DFT results

ScAl3N4 (Pm-3m), +1% uniaxial strain along [110] / PBEsol (remark: without LO-TO splitting) / highest zone-center phonon frequency 711 cm-1
D023-ZrGa₃ / PET-MAD-S 1.6 (machine-learned potential) / formation energy -0.52 eV/atom
ZnSiN₂ (R-3m) / r²SCAN / hole mass (harmonic mean over directions) 0.667 m_e
WMo₂VSe₈ (P-6m2), biaxial ε∥ = +1.5%, (0001) plane / PBE / density of states within about 0.4 eV of the Fermi level 0.148 states/eV per atom / spin polarisation near the Fermi level -28.22 % / largest spin moment on one atom 1.160 μB